- a 5-atom Bi cluster on Ag(111), lowest flat-lying form: r2SCAN+rVV10 r<sub>min</sub>(Bi-Bi) within the cluster 3.06 Å, shortest bond length to surface Ag 2.90 Å, total Bader charge of the cluster 0.41 e, Hirshfeld-partitioned net spin moment on the supported cluster 0.0 μ_B, adhesion energy from a single-point free-cluster reference at the supported geometry (positive if bound) 7.01 eV